At the r²SCAN+rVV10 level, AgGe2Te3 [Immm] shows a formation energy of 0.0 eV/atom. At the r2SCAN level, CaPd6Bi6 [Immm] shows a states at the Fermi level per eV per atom of its element (Ca 3d) of 0.46, a states at the Fermi level per eV per atom of its element (Pd 4d) of 0.36, a states at the Fermi level per eV per atom of its element (Bi 6s) of 0.068 and a states at the Fermi level per eV per atom of its element (Bi 6p) of 0.53. According to r²SCAN+rVV10, La2AsTe [P4/mmm] has a reflectance (450 nm) of 29 %, a reflectance (550 nm) of 29 %, a reflectance (633 nm) of 26 % and a reflectance (650 nm) of 25 %. At the r2SCAN level, BaAuGe2 [Cmcm] shows an interband ε2 (0.5 eV) of 4.4, an interband ε2 (0.75 eV) of 8.0, an interband ε2 (1 eV) of 11, an interband ε2 (1.25 eV) of 18, an interband ε2 (1.5 eV) of 22 and an interband ε2 (2 eV) of 13. At the r2SCAN level, Y5Co2Zn [I4/mcm] shows a mean Bader basin volume (Y) of 19.9 Å³, a mean Bader basin volume (Co) of 27.7 Å³ and a mean Bader basin volume (Zn) of 37.6 Å³. According to r²SCAN+rVV10, TlReCl6 [R-3] has a formation energy of -1.0 eV/atom. According to r2SCAN, K2PdC2 [P-3m1] has a hole mass (along c) of 0.27 m_e. According to r2SCAN, ScFe4Sn6 [I-42m] has a magnetic moment of 0.8 μB/atom. At the r2SCAN level, MgRuZn2 [P4/mmm] shows an interband ε2 (0.5 eV) of 45, an interband ε2 (0.75 eV) of 27, an interband ε2 (1 eV) of 17, an interband ε2 (1.25 eV) of 13, an interband ε2 (1.5 eV) of 11 and an interband ε2 (2 eV) of 10. According to r2SCAN, ErSi [Pnma] has a bulk modulus of 100 GPa. According to r2SCAN, MoCrRh6 [P4/mmm] has an interband ε2 (3 eV) of 25 and an interband ε2 (5 eV) of 6.0. At the r2SCAN level, TiTaC2 [R-3m] shows a mean interband ε2 from 800 to 2500 nm of 7.7. At the r2SCAN level, Li2MnSiS4 [Pna21] shows an electron mass (along a) of 1.1 m_e, an electron mass (along b) of 2.2 m_e and an electron mass (along c) of 5.6 m_e. According to r2SCAN, YZrGa3 [Cmcm] has a field gradient Vzz (Y) of -1.86 ×10²¹ V/m², a field gradient's asymmetry (Y) of 0.28, a field gradient Vzz (Zr) of -3.26 ×10²¹ V/m², a field gradient's asymmetry (Zr) of 0.09, a quadrupole coupling size (Zr) of 13.9 MHz and a highest NQR line (Zr) of 4.15 MHz. According to r²SCAN+rVV10, La5SbS4 [I4/mmm] has an absorption of a small sphere in water (400 to 700 nm) of 23 μm²/μm³ and an absorption of a small sphere in water (700 to 1350 nm) of 24 μm²/μm³. According to r2SCAN, Ca2TiPt4Ge3 [P-4m2] has a mean Bader charge (Ca) of 1.43 e, a mean Bader charge (Ti) of 1.46 e, a mean Bader charge (Pt) of -1.19 e and a mean Bader charge (Ge) of 0.14 e.